Simulation summary

Q: What does r²SCAN give for the Ru-Pt compound Ru₆Pt (C2/m)?
A: The DOS near EF (about ±0.2 eV) is 0.960 states/eV per atom.

Task: estimate the r²SCAN result for the (010) surface of Zr-Ni-Cu compound Zr₂NiCu (P2₁/m) (8.3 Å slab).
Answer: specific surface energy 1.98 J m⁻²

Task: estimate the PBEsol+SOC result for UFeSi (uranium iron silicide) (Pnma).
Answer: DOS near EF (about ±0.4 eV) 1.560 states/eV per atom

Task: estimate the r²SCAN+rVV10 result for the (100) surface of Au-Cu-Zn compound AuCu₂Zn (I4̄m2) (3.8 Å slab).
Answer: specific surface energy 1.66 J m⁻²

Q: What does r²SCAN give for a bismuth atom occupying a mercury lattice site (Bi(Hg)) in MgHgZnS₃ (magnesium mercury zinc sulfide) (C2) (1/5 substitution)?
A: The substitutional energy is 1.61 eV.

Q: What does r²SCAN+D3(BJ) give for Hf3Ti2S10 (C2/m) (remark: doubtful)?
A: The electron effective mass is 0.84 m_0.

Task: estimate the MACE-MPA-0 (machine-learned potential) result for the (100) surface of HfNbN₂ (hafnium niobium nitride) (Pbcm) (12.2 Å slab).
Answer: specific surface energy 2.08 J m⁻²

Q: What does PET-OMat-S (machine-learned potential) give for the (110) surface of VMn₂As (vanadium manganese arsenide) (Fm3̄m) (16.0 Å slab)?
A: The specific surface energy is 1.74 J m⁻².

Task: estimate the r²SCAN result for the (112̄0) surface of Zr₃N₂ (zirconium nitride) (R3m) (6.4 Å slab).
Answer: mean NN distance 2.108 Å, film thickness t from the outermost nuclear positions 4.887 Å and min. internuclear distance 2.014 Å

Task: estimate the r²SCAN+D3(BJ) result for neutral fluorine at an interstitial site (Fᵢ) in Ba₂H₃I (P3̄m1) (24-site supercell, all Δμ = 0 relative to the elemental phases) (remark: doubtful: it includes the strain energy of another functional's geometry).
Answer: formation energy E_f -3.04 eV

Q: What does DFT-LDA give for PbGe₃STe₂Se (Cm)?
A: The atomic volume is 24.6 Å³/atom.

Task: estimate the DFT-LDA result for the (101) surface of CrN (chromium nitride) (I4/m) (8.5 Å slab).
Answer: DOS near EF (about ±0.2 eV) 0.532 states/eV per atom, spin polarization near the Fermi level 9.71 % and largest on-site spin moment 2.429 μB

Task: estimate the r²SCAN result for a neutral aluminum-on-manganese antisite defect (Al(Mn)) in Ti-Mn-Al compound TiMnAl₂ (P4/mmm) (cell size N_atoms = 32).
Answer: DOS near EF (about ±0.4 eV) 0.632 states/eV per atom, spin polarization near the Fermi level -21.56 %, total magnetization of the cell 21.45 μB and largest on-site spin moment 3.203 μB

Task: estimate the HISS result for CrPdP (chromium palladium phosphide) (P6̄2m).
Answer: computed electronic band gap 0.00 eV

Q: What does HSE give for the (001) surface of Mn-Ga compound Mn₅Ga₆ (Immm) (5.9 Å slab)?
A: The DOS near EF (about ±0.2 eV) is 0.336 states/eV per atom and the largest on-site spin moment is 4.224 μB.

Task: estimate the r²SCAN result for the Ta-Al compound TaAl₂ (Pnma).
Answer: unit-cell edge length a 5.672 Å, b-axis length 3.827 Å and c-axis lattice parameter 8.848 Å

Task: estimate the mBEEF result for Ga substituting for Sn in ZrSnS3Se (Pmn21) (1 in 4) (remark: doubtful: it includes the strain energy of another functional's geometry).
Answer: substitutional energy 0.76 eV

Task: estimate the r²SCAN result for a niobium atom occupying a vanadium lattice site (Nb(V)) in RbVN₂ (rubidium vanadium nitride) (Fd3̄m) (Nb doping level: 6.25%).
Answer: computed width of the largest electronic gap close to EF 0.797 eV and computed energy separation between the highest filled and lowest empty states 0.797 eV

Task: estimate the r²SCAN+D3(BJ)-ATM result for Li substituting for Ga (site 2 of 3) in Ba2In3Ga4Sn (C222) (1 in 12) (remark: doubtful: it includes the strain energy of another functional's geometry).
Answer: substitutional energy -0.17 eV

Q: What does CHGNet 0.3.0 (machine-learned potential) give for the (010) surface of double perovskite WMgCa₂O₆ (8.3 Å slab)?
A: The specific surface energy is 1.16 J m⁻².

Task: estimate the PET-OMat-S (machine-learned potential) result for a neutral Rb vacancy (site 1 of 2) in RbSbS2 (P-1) (32-atom cell, from the pure elements).
Answer: formation energy E_f 2.75 eV

Task: estimate the GGA-PBEsol result for a neutral Sb vacancy in Sc6Sb2P (P-62m) (27-atom cell, from the pure elements).
Answer: formation energy E_f 3.82 eV

Q: What does revTPSS give for Li₃ClI₂ (Imm2) (remark: doubtful: it includes the strain energy of another functional's geometry)?
A: The formation energy per atom is -1.51 eV atom⁻¹.

Task: estimate the r²SCAN result for a neutral Ga-on-Hf antisite (site 2 of 2) in Hf4GaAsN2 (P-6m2) (32-atom cell).
Answer: DOS near EF (about ±0.4 eV) 0.310 states/eV per atom